First-principles data

W4S7Se (space group P3m1, no. 156), Bi_S (site 7 of 7), 1 out of 21 | LAK | calculated widest gap in the density of states around EF 0.671 eV | calculated energy of the lowest unoccupied state relative to the highest occupied state 0.000 eV
HfCoGa (space group P-62m), (10-10) surface, 11.9 Å film | DFT (LDA) | electron work function 4.00 eV